Calculated properties

[rVV10] ZnHg5Te6 (I222) (remark: doubtful: it includes the strain energy of another functional's geometry): energy of formation = -0.05 eV/atom
[r2SCAN] Ca3GeSn2Te6 (P1, #1): energy of formation = -1.03 eV/atom
[LDA] AlTlBiAsTe4 (P2/m): energy of formation = -0.07 eV/atom
[LDA] ordered In0.5Ga0.5S0.5Te0.5 (P-3m1, #164): energy of formation = -0.35 eV/atom
[PBEsol] Al2N4ScY (P4mm, #99): energy of formation = -1.44 eV/atom
[PBEsol+D3(BJ)] Ag2GeTe4Zn (I-42m, #121) (remark: doubtful: it includes the strain energy of another functional's geometry): energy of formation = 0.01 eV/atom
[PBEsol] VSe4 (P4/mcc): energy of formation = -0.44 eV/atom
[LDA] ordered Sc0.5In0.5N (P4/nmm, #129) (remark: doubtful: it includes the strain energy of another functional's geometry): energy of formation = -1.13 eV/atom
[rVV10] PtS2Se2V (P3m1, #156): energy of formation = -0.56 eV/atom
[RPA@r2SCAN] NaSrIrH6 (F-43m): energy of formation = -0.57 eV/atom
[PBEsol] BaClSe (Immm, #71): energy of formation = -2.02 eV/atom
[r2SCAN] ordered AlP0.25As0.5Sb0.25 (P-4m2, #115): energy of formation = -0.53 eV/atom
[LDA] BaMnAs (P4/nmm) (remark: doubtful: it includes the strain energy of another functional's geometry): energy of formation = -0.50 eV/atom
[rSCAN] NPPt (P2_13, #198) (remark: doubtful: it includes the strain energy of another functional's geometry): energy of formation = -0.38 eV/atom
[SevenNet-0 (machine-learned potential)] P3YZn3 (P6_3/mmc, #194): energy of formation = -0.63 eV/atom
[PBEsol] Ag2Se2Sr (P-3m1, #164): energy of formation = -0.86 eV/atom